Computed values

Within RPBE, the (010) surface plane of ordered NiP0.5As0.5 (space group C2/m, no. 12) (8.7 Å thick film) is found to have a work function Φ of 4.47 eV. Sn substituting for Bi in Bi2Ti4O11 (space group C2/m) (1 in 4) was studied in PBE, where its theoretical widest gap in the density of states around E_F equals 0.808 eV and its theoretical E_gap (HOMO-LUMO) equals 0.371 eV. Experiment gives undoped Bi2Ti4O11 (monoclinic, C2/c) an optical gap of 3.24 eV (powder, UV-Vis diffuse reflectance). An isolated sheet of BiIr2NbS8 (space group Pmn21, no. 31) (1L) was studied in PBE+D3(BJ), where its formation energy equals -0.49 eV/atom. Cd4SSeTe2 (space group P3m1) was studied in HSE06, where its theoretical widest gap in the density of states around E_F equals 0.900 eV and its theoretical E_gap (HOMO-LUMO) equals 0.900 eV. Within PBEsol, neutral H at an interstitial site in zinc monosulfide (ZnS) (space group P42/mnm, no. 136) (32-atom simulation cell, S-rich chemical potentials) is found to have a defect formation enthalpy ΔH_f of 2.03 eV. Within WC, the (110) surface plane of 3C-carborundum (film thickness: 7.7 Å, termination: H) is found to have a theoretical VBM–CBM gap of 1.97 eV. In experiments on bulk SiC (3C, zincblende, F-43m), the band gap is 2.4 eV (298 K). The (110) surface plane of zinc-blende cadmium monosulfide (4.2 Å thick film) was studied in PBEsol, where its VBM depth below vacuum equals 6.11 eV. In the lab, CdS (phase not stated) shows an ionisation energy of 6.7 eV (single crystal, (110) face, 1x1 surface). Within HSE06@PBE, the (001) surface plane of Hf2S3O (space group P21, no. 4) (13.1 Å thick film) is found to have a conduction band minimum below the vacuum level of 3.45 eV. Within PBE, an Ag-on-Rh substitution in Ru5Rh (space group Pmm2, no. 25) (25% Ag doping) is found to have a D(E) averaged from about 0.4 eV below to about 0.4 eV above E_F of 0.955 states/eV per atom. The (111) surface plane of molybdenum (Mo) (9.9 Å thick film) was studied in PET-MAD-S 1.6 (machine-learned potential), where its specific surface energy equals 3.24 J/m². When Mo (Im-3m) is measured, the mean surface energy is 1.96 J/m² (at melting point). The (110) surface plane of zinc telluride (ZnTe) (17.3 Å thick film) was studied in BLYP+U (remark: doubtful: it includes the strain energy of another functional's geometry), where its specific surface energy equals 0.14 J/m². In the lab, it shows a surface energy of 0.56 J/m² ((110) face, fracture energy, fracture experiments). F substituting for N (site 4 of 6) in HfZrTiN3 (space group P3m1) (5.56% F) was studied in LDA, where its a-axis lattice constant equals 3.123 angstrom, its c lattice constant equals 15.27 angstrom, its ⟨d_NN⟩ (dopant site, 6-fold coordination) equals 2.387 angstrom and its volume change per atom equals 1.025 %. Within rev-vdW-DF2, ordered Sn0.125Ge0.625Si0.25 (space group P3m1, no. 156) is found to have a D(E) averaged from about 0.4 eV below to about 0.4 eV above E_F of 0.113 states/eV per atom. TiSn2O6 (space group C222, no. 21) was studied in PBE, where its formation energy equals -1.87 eV/atom. Within r2SCAN, fluorite-type cobalt disilicide is found to have a D(E) averaged from about 0.2 eV below to about 0.2 eV above E_F of 0.333 states/eV per atom and a Fermi velocity averaged over the Fermi surface of 7.666 10⁵ m/s. Within BLYP, a Ni-on-Co substitution (site 2 of 3) in CoFe (space group P3m1, no. 156) (8.33% Ni doping) is found to have a D(E) averaged from about 0.4 eV below to about 0.4 eV above E_F of 1.315 states/eV per atom, an electron spin polarization in an energy window around E_F of -15.97 %, a M_tot per cell of 43.7 Bohr magnetons and a maximum local spin moment of 2.284 Bohr magnetons.